r2SCAN+rVV10 run on monoclinic C8H4N2 (No. 14) finished: conduction-band effective mass = 3.20 m0
r2SCAN+rVV10 run on trigonal Gd2GeI2 (No. 164) finished: E_f = -1.4 eV atom⁻¹
r2SCAN run on orthorhombic InMg2Ni2 (No. 71) finished: first-neighbor distance r(Ni–Ni) = 2.33 Å, Ni–In nearest-neighbor distance = 2.55 Å, Mg–Ni nearest-neighbor distance = 2.70 Å
r2SCAN run on monoclinic Mo8NbTa2 (No. 12) (remark: metallic, and in good metals electrons carry most of the heat) finished: Pugh's ratio B/G = 2.31, longitudinal acoustic velocity = 5.91 km/s, transverse wave speed cT = 3.10 km/s, mean sound velocity vm = 3.46 km/s, Debye temperature TD = 407 K, theoretical minimum κL = 1.1 W m⁻¹ K⁻¹